Computed values

- ZrP2 in I4/mcm, (110) surface, sites: 2: RPA, on RPBE's structures adsorption energy of CO in the random phase approximation -0.57 eV
- SrCdB8O14 in Pmn2_1: DFT (r2SCAN) net magnetic moment μ 0.00 μB/atom
- Sc2Zr2C3Cl2 in P-3m1: r²SCAN+rVV10 mean atomic volume 15.6 Å3/atom
- GaO(OH) in R3m, (10-11) surface: r²SCAN+rVV10 γ_surf 1.34 J m-2
- BiSb2Te3 in P-3m1, (0001) slab: r²SCAN+rVV10 γ_surf 0.16 J m-2
- Pr12AlGe8Si3 in Amm2: DFT (r2SCAN) bulk modulus B 74 GPa
- La12ThAl3N6 in P4/mmm: r²SCAN, harmonic r2SCAN frequency of the lowest optical mode at Γ (negative values denote imaginary frequencies) 37 1/cm, highest q = 0 phonon frequency from the analytic part of the r2SCAN dynamical matrix 376 1/cm, minimum r2SCAN phonon frequency at cell-doubling zone-boundary points (negative if imaginary) 20 1/cm, frequency of the most unstable phonon mode from r2SCAN (negative, or 0 if all modes are stable) 0 1/cm, r²SCAN maximum phonon frequency ω_max 410 1/cm, mean phonon wavenumber at the r²SCAN level 159 1/cm
- Cd4Nb3SbO14 in R-3m: DFT (r2SCAN) net magnetic moment μ 0.00 μB/atom